GeS₂ with an amorphous structure, one CO2 molecule, at one cell's bottleneck, in a ring of 10 Ge and 10 S atoms, centred 2.76 Å from the nearest atom of the undisturbed glass, closest contact O to S 2.96 Å
functional: r2SCAN+rVV10
remark: not checked against measurements; a learned potential made the glass
barrier to permeation (highest point of the easiest path through the glass, relative to the free gas): -0.09 eV
barrier to diffusion (highest point of the easiest path through the glass, relative to the lowest site): 0.31 eV
zero-point correction to the barrier to permeation: 0.02 eV

monoclinic HfO₂, oxygen-site fluorine adjacent to hafnium-site strontium, charge 0, spin 1/2, on the O site with 3 Hf at a mean 2.08 Å, about C1 symmetry, nucleus: F with 2 Hf at 2.07 to 2.20 Å and 1 Sr at 2.30 Å, part of the defect, 3.09 Å from the atom with the most spin
functional: PBEsol on HSE06 geometries
remark: this charge is never the stable one
net spin on the atom (in its Voronoi cell): 0.000 electrons